Simulation summary

vdW-DF-cx gives B₁₅Na (Imma) a theoretical band gap of 0.00 eV.